SevenNet-0 (machine-learned potential) run on Cu2Cr2O7 [C2/m] (remark: doubtful: it relaxed to a cell whose proportions differ from the given one's by over 8%; without LO-TO splitting) finished: highest Γ-point phonon frequency = 742 cm⁻¹
MACE-MPA-0 (machine-learned potential) run on Sr₂LuNbO₆ [C2/m, no. 12] (remark: without LO-TO splitting) finished: highest Γ-point phonon frequency = 751 cm⁻¹
SevenNet-l3i5 (machine-learned potential) run on FePd [Pm3̄m, no. 221] (remark: not the ground state; without LO-TO splitting) finished: highest Γ-point phonon frequency = 198 cm⁻¹
MACE-MPA-0 (machine-learned potential) run on Mn₂CrIr₂CuGa₂ [P4̄m2, no. 115] (remark: without LO-TO splitting) finished: highest Γ-point phonon frequency = 239 cm⁻¹
PET-OMat-S (machine-learned potential) run on Fe₇RhNi₂ [P3m1, no. 156] (remark: without LO-TO splitting) finished: highest Γ-point phonon frequency = 299 cm⁻¹
AM05 run on Ca₄PbBi₂O₂ [Pmm2, no. 25] (remark: without LO-TO splitting) finished: highest Γ-point phonon frequency = 394 cm⁻¹
MACE-MPA-0 (machine-learned potential) run on TiBi₂FeO₆ [R3, no. 146] (remark: without LO-TO splitting) finished: highest Γ-point phonon frequency = 622 cm⁻¹
PET-OMAD-S (machine-learned potential) run on Rh2Mg2Sn [P-3m1] (remark: without LO-TO splitting) finished: highest Γ-point phonon frequency = 304 cm⁻¹
PET-OMat-S (machine-learned potential) run on GePb₄C₄Sn [I4̄, no. 82] (remark: without LO-TO splitting) finished: highest Γ-point phonon frequency = 519 cm⁻¹
PET-OMat-S (machine-learned potential) run on NiRu₂Cu₅ [Pmmm, no. 47] (remark: without LO-TO splitting) finished: highest Γ-point phonon frequency = 267 cm⁻¹
r2SCAN+D3(BJ) run on C14H22CuN4 [P-1], at 0.5 GPa (remark: without LO-TO splitting) finished: highest Γ-point phonon frequency = 3531 cm⁻¹
DFT-r2SCAN run on KCuH3 [P63/mmc] (remark: without LO-TO splitting) finished: highest Γ-point phonon frequency = 1391 cm⁻¹
MACE-MPA-0 (machine-learned potential) run on Cs₂TlPO₄ [Imm2, no. 44] (remark: without LO-TO splitting) finished: highest Γ-point phonon frequency = 946 cm⁻¹
Stillinger-Weber (force field) run on Zn₆S₂SeTe₃ [P3m1, no. 156] (remark: without LO-TO splitting) finished: highest Γ-point phonon frequency = 416 cm⁻¹
DFT-PBEsol run on Au₂CuSb₄ [R3̄m, no. 166] (remark: without LO-TO splitting) finished: highest Γ-point phonon frequency = 161 cm⁻¹
rVV10 run on CrFe₅Pd₂ [I4/mmm, no. 139] (remark: doubtful; without LO-TO splitting) finished: highest Γ-point phonon frequency = 264 cm⁻¹